Compound  Space group  Case  Functional  Remark  Result
the gas-phase dissociative ionization e⁻ + SiBrI → SiI + Br⁺ + 2 e⁻  -  -  B2GP-PLYP-D3(BJ)//ωB97X-D3(BJ)  not checked against measurements  reaction threshold energy from thermochemistry at 0 K 15.24 eV
Rh  Fm-3m, no. 225  intrinsic stacking fault (ISF) on (111), ε∥ = +2% (biaxial, in-plane, tension positive)  RPBE on r²SCAN geometries  not checked against measurements  fault energy per unit area 155 mJ/m²
clean TiN(100)  -  reaction [C5H7O2]* + Ru(C6H6)(chd) → [C5H7O2]Ru(C6H6)* + chd (Ru(C6H6)(chd) = (benzene)(1,3-cyclohexadiene)ruthenium) at a full inhibitor layer of acetylacetone (enol) (bound by Hacac → C5H7O2* + ½ H2; 3.4 per nm²), less one molecule per cell,, 10 Pa gas pressure, 1.78 nm² cell  transition-state theory on r²SCAN+rVV10  not checked against measurements; a higher saddle may lie on the way; from a constrained structure, not a true saddle; its electronic state is in doubt; with estimated vibrations  base-10 logarithm of the Arrhenius A factor for reaction from the adsorbed precursor state in s⁻¹ at 250 °C 13.0; lg(k/s⁻¹) for the reaction starting from the adsorbed state, 250 °C -16.6
CO adsorbed on Si-terminated PtSi(011) (axes b < a < c)  -  -  detailed balance with unit sticking on optB88-vdW//rev-vdW-DF2  the same calculation in rev-vdW-DF2 missed its lab check on binding energies  log10 of the thermal desorption rate constant k_des in s⁻¹ at 200 °C 9.5; log10 of the thermal desorption rate constant k_des in s⁻¹ at 300 °C 10.5; log10 of the thermal desorption rate constant k_des in s⁻¹ at 400 °C 11.1
antipolar o-phase of HfO₂ with space group P 2_1/b 2_1/c 2_1/a (Pbca)  -  epitaxially strained to the (011) plane of the polar phase at +2% biaxial strain, in its own lowest-energy orientation  LDA  not checked against measurements  energy referenced to the polar Pca21 film -9.6 meV per formula unit
gaseous Mo(C2H4)⁺  -  sextet, cation of: (ethylene)molybdenum  B2GP-PLYP-D3(BJ)//ωB97X-D3(BJ)  -  electronic energy difference E(quartet) − E(sextet) 0.53 eV
amorphous Al₂O₃ with 7.2 OH per 100 Å² of surface  -  inhibitor layer of trimethoxy(phenyl)silane (bound by SiPh(OMe)3 + H* → SiC8H11O2* + CH4O), A = 1.11 nm², θ = 0.9 molecules nm⁻²  r²SCAN+rVV10  one patch of a glass that a learned potential made; sensitive to the site; the slab has a lower form  fractional surface coverage by the molecules' van der Waals spheres 0.51; maximum pinhole diameter 5.1 Å; mean molecular height above the surface, measured to the topmost atom 3.7 Å
hydrogen interstitial (H_i) in amorphous In-Zn oxide with In:Zn = 1:5  -  EF = E_CBM, μ = ½E(H₂)  DD-PBE0  a learned potential made the glass; not checked against measurements  standard deviation of the defect formation energy across sites (q = +1) 0.20 eV; standard deviation of E_form across sites for q = -1 (only the hydride included at q = -1) 0.37 eV
elementary step Mo(NH₃)Cl₃* → Mo(NH₃)Cl₂* + Cl* on β-Mo₂N(001) (Mo/N termination)  -  -  RPBE//rev-vdW-DF2  this method puts whole depositions too far uphill  ΔE_rxn (species adsorbed separately) -0.24 eV
non-crystalline In-Ga oxide of metal composition In:Ga = 1:2  -  metal with a share of the trapped electrons at an O vacancy holding one H (charge -1; with two electrons trapped on metals)  LAK on r²SCAN geometries  such values missed their lab check, which had only other elements; a learned potential made the glass; some sites may ionize in a larger cell; most sites are probably less stable than at charge +1  average magnitude of C_Q = e²qQ/h for ¹¹⁵In over 8 sites where the species is In 301 MHz; smallest ¹¹⁵In NMR quadrupolar coupling magnitude C_Q among 8 sites where the atom in question is indium 183 MHz; largest absolute ¹¹⁵In quadrupole coupling constant C_Q among 8 sites where the atom is In 491 MHz; 1σ dispersion in the magnitude of C_Q (e²qQ/h) for ¹¹⁵In over 8 indium sites 101 MHz
diamond cubic Si  Fd-3m, no. 227  Re on a lattice site, charge 0, spin 1/2, about D2d symmetry, nucleus: Si with 4 Si at 2.35 to 2.37 Å, 3.86 Å from the atom with the most spin, mean of 4 alike  HSE06  a mean over unlike nuclei or directions; the isotropic part lacks core polarization  isotropic HFCC of ²⁹Si -7.68 MHz; ²⁹Si anisotropic HFCC A_aniso (A∥ = A_iso + 2A_aniso) -1.08 MHz
5-atom In cluster on Ru(0001), with a full layer of H in fcc hollows  -  no chemical reaction with the support  PBEsol  the same calculation in r2SCAN+rVV10 missed its lab check; a larger cell may hold a lower, longer shape  energy of the heaped or upright form less the flat-lying form 0.42 eV
gaseous CH2FCH2F  -  name: 1,2-difluoroethane  CCSD(T)//ωB97X-D3(BJ)  not checked against measurements; the ion is at best metastable; a dipole-bound anion wouldn't show in this basis  adiabatic electron affinity for forming the anion as weakly bound fragments -0.70 eV
NiSi  Pnma, no. 62  In in an interstitial position  optB86b-vdW on r²SCAN geometries  not checked against measurements; it pushes an atom of Ni off its site  dissolution energy of In, referenced to bulk In 3.78 eV
subsurface O_i in Mo₃Si(110) (Si termination)  -  weakest-bound of 3 O_ads per cell (4.4 nm⁻²) taken to its lowest-energy O_sub site ≤ 2.15 Å deep, the rest remaining O_ads  rev-vdW-DF2  this method missed its lab check on pure metals; a host atom moved far off its site  E − E(O on surface) 1.63 eV
non-crystalline Ga-Zn oxide of metal composition Ga:Zn = 1:5  -  Zn atom (bonded to 4 O; 3.98 Å from the defect) at an O vacancy (charge +2; the missing O was bonded to 4 Zn; nearest metals Zn at 2.3 Å, Zn at 2.7 Å, Zn at 2.8 Å, Zn at 3.4 Å and Zn at 3.7 Å)  r2SCAN  not checked against measurements; a learned potential made the glass; without the cell's charged background, about 0.2 eV higher per unit of positive charge; with the core hole its sign may differ  initial-state Zn 1s core-level binding energy shift relative to the Zn average in the defect-free film 0.18 eV; initial-state chemical shift of the Zn 1s XPS binding energy from the same atom's defect-free value -0.06 eV
low-cristobalite SiO₂ (101) facet terminated by single silanols at 4.9/nm²  -  Si atom (in a molecule with no bond to the surface; bonded to 3 O and C) of intact adsorbed (3-aminopropyl)triethoxysilane, coverage 0.61 × 10¹⁴ cm⁻²  r²SCAN+rVV10  -  shortest Si-O bond distance 1.63 Å; maximum bond distance r_max(Si–O) 1.65 Å; interatomic distance between bonded Si and C atoms 1.86 Å; height above the topmost non-hydrogen atom of the adsorbate-free surface 3.0 Å
gas-phase reaction Ta(NtBu)(OtBu)3 → Ta(NtBu)(OH)(OtBu)2 + Me2C=CH2  -  -  transition-state theory on ωB97M-V//PBE0-D3(BJ)  not checked against measurements  log10 of the first-order rate coefficient at the high-pressure limit, in s⁻¹, at 200 °C -12.1; log10 of the first-order rate coefficient at the high-pressure limit, in s⁻¹, at 300 °C -7.5; log10 of the first-order rate coefficient at the high-pressure limit, in s⁻¹, at 400 °C -4.2
interstitial fluorine in amorphous In₂O₃  -  site where it relaxes to a fluoride ion in charge state -1, F coordinated to two In atoms at 2.21 and 2.34 Å, EF at the CBM, relative to ½F₂  HSE06  a learned potential made the glass; not checked against measurements; one site in one model  E_form, charge state -1 -2.60 eV
gas-phase dissociative ionization e⁻ + GeMe(OH) → Ge(OH) + CH3⁺ + 2 e⁻  -  -  PBE0-D3(BJ)//ωB97X-D3(BJ)  not checked against measurements  reaction threshold energy from thermochemistry at 0 K 12.71 eV
Y_Hf–V_O pair at the 180° domain wall lying in the (100) plane of the polar o-phase (Pca2₁) of Hf₀.₅Zr₀.₅O₂  -  reversal of the tetragonal pattern without a polar-layer shift, cations ordered on alternate planes normal to c, one defect of charge +1 per 51 Å² of wall, at (0, 0, 0) and (0.25, -0.25, -0.25) of the nonpolar prototype cell, O site in 3-fold coordination  LDA on r²SCAN+rVV10 geometries  not checked against measurements; the defect changes its form as the wall passes; uncorrected for its images' field, which can attract the wall  defect energy offset between the two domains, magnitude 0.160 eV
gaseous ZrCp2Cl  -  name: chlorobis(cyclopentadienyl)zirconium  binary-encounter-Bethe (BEB) theory on Hartree-Fock orbitals with an ωB97M-V threshold  not checked against measurements; Hartree-Fock's electronic state may differ from DFT's  peak electron-impact total ionization cross section (TICS) 29.1 Å²; electron energy at the ionization cross section maximum 72 eV
polar o-phase Hf₀.₅Zr₀.₅O₂ (Pca2_1) doped with La on 6.25% of cation sites, with 1.56% of the O sites vacant for charge compensation and a further 3.12% vacant uncompensated  -  cell and ions relaxed to zero stress, single Hf₁₅Zr₁₅La₂O₆₁ SQS cell, single-domain state, 1 along the long axis, 3 along P measured from the fluorite phase  r²SCAN+rVV10  not checked against measurements  33 component of the piezoelectric stress tensor e -1.71 C/m2; 31 component of the piezoelectric stress tensor e -1.42 C/m2; 32 component of the piezoelectric stress tensor e -1.67 C/m2; 15 component of the piezoelectric stress tensor e -0.28 C/m2; 24 component of the piezoelectric stress tensor e 0.54 C/m2
substrate-free 1L 2H-WSe₂ containing an intralayer Pd interstitial  -  -  rev-vdW-DF2  the same atoms are lower as another defect; not checked against measurements  binding energy of the free neutral atom to the sheet (positive if bound) -1.08 eV
In-Ga-Zn oxide (amorphous, 1:1:4 metal atomic ratio)  -  O atom (bonded to 1 In and 3 Zn; 3.82 Å from the defect) at interstitial H (charge +1; as a hydroxyl; nearest metals Zn at 2.3 Å, Zn at 2.5 Å, Zn at 2.5 Å, In at 2.6 Å and Ga at 2.7 Å)  r2SCAN  such values missed their lab check; a learned potential made the glass  ¹⁷O quadrupolar coupling constant C_Q 2.63 MHz; ηQ 0.74
amorphous InGaZnO4 of low density (5.53 g/cm³)  -  O atom (neighbours Ga at 1.83 Å (which has 4 O), Ga at 1.87 Å (3 O), Zn at 1.90 Å (4 O); 3.48 Å from the defect) at an O vacancy (charge 0; the missing O was bonded to 3 In and 1 Ga; nearest metals In at 1.5 Å, Ga at 1.8 Å, In at 2.6 Å, In at 2.7 Å and Ga at 3.2 Å)  HSE06 ΔSCF on r²SCAN geometries  not checked against measurements; a learned potential made the glass; includes a lasting rearrangement of the glass  O 1s binding energy relative to the average for oxygen in the defect-free film 0.00 eV
an isolated pair of neutral Mg and Ge atoms  -  lowest electronic state found, classical scattering by the repulsive part of the potential, by centre-of-mass energy  scalar-relativistic CCSD(T)  not checked against measurements  momentum-transfer cross section at 100 eV 3.02 Å²; momentum-transfer cross section at 300 eV 1.76 Å²; momentum-transfer cross section at 1000 eV 0.863 Å²; momentum-transfer cross section at 3000 eV 0.395 Å²
one W atom on a free-standing trigonal-prismatic (1H) WSe₂ monolayer with two adjacent Se top-bottom pairs missing  -  -  r²SCAN+rVV10  this method missed its lab check  binding energy at the most stable site, relative to the free atom (positive = bound) 6.23 eV; transition-state energy relative to the isolated atom, for passage through the sheet -5.10 eV; energy relative to bulk W at its deepest site 2.13 eV; energy at the through-sheet saddle point with respect to bulk tungsten 3.26 eV; energy at the most stable site relative to an adatom on the pristine sheet -5.05 eV; ΔETS for passing through the sheet (ref. adatom on pristine sheet) -3.92 eV
non-crystalline In-Ga oxide of metal composition In:Ga = 2:1  -  In atom (bonded to 5 O and 1 H; to 6 O without the defect; 2.00 Å from the defect) at an O vacancy holding one H (charge -1; as H on metal; the missing O was bonded to 3 In and 1 Ga; nearest metals In at 1.7 Å, Ga at 2.2 Å, In at 2.2 Å, Ga at 2.5 Å and Ga at 3.5 Å)  r2SCAN  not checked against measurements; a learned potential made the glass; metals trap two of the electrons, and in HSE06 such forms are almost never as stable as charge +1; without the cell's charged background, about 0.2 eV higher per unit of positive charge; with the core hole its sign may differ  initial-state In 1s core-level binding energy shift relative to the In average in the defect-free film 0.53 eV; initial-state chemical shift of the In 1s XPS binding energy from the same atom's defect-free value 0.03 eV
adsorbed C₂H₄ on Ir(111) with preadsorbed CH₃C at 3.9 per nm²  -  supercell area of 1.03 nm²  optB88-vdW//rev-vdW-DF2  the same calculation in rev-vdW-DF2 missed its lab check on clean surfaces  binding energy to the surface (negative if bound) -1.12 eV; change in E_ads with respect to the pristine surface (positive = less strongly bound) 0.23 eV
cleavage of the Al–O bond by H₃PO₄ in water for the Al(OH)₂(H₂O)-OAl(OH)₂(H₂O) cluster model of Al₂O₃  -  plus 3 explicit H2O, etchant conc. 1 M, route beginning with attachment of the incoming group to the metal  ωB97M-V/SMD//B3LYP-D4  this method missed its lab check; the change with temperature is unreliable; the metal has fewer neighbors than in many solids, so may react far more easily than its film; the metal may hold too few waters; ωB97M-V's barriers on metals are below measured ones; forms with a further bridge, which can be much lower, were left out  ΔG‡(80 °C, largest rise from reactants or any earlier minimum) 52.1 kJ/mol; base-10 logarithm of the per-bond Eyring rate in s⁻¹ at 80 °C and an etchant concentration of 1 mol L⁻¹ 5.2; ΔG‡(160 °C, largest rise from reactants or any earlier minimum) 52.7 kJ/mol; base-10 logarithm of the per-bond Eyring rate in s⁻¹ at 160 °C and an etchant concentration of 1 mol L⁻¹ 6.6
splitting of chemisorbed SiH₂Cl₂ into adsorbed SiH₂Cl and a chlorine adatom on Si-terminated C54-type TiSi₂(111)  -  -  harmonic transition-state theory on RPBE//rev-vdW-DF2  only an estimate, as no saddle converged  log10 kb (s⁻¹ per site, unit coverages) at 300 °C 9.0; log10 of the reactive sticking coefficient at 300 °C -8.0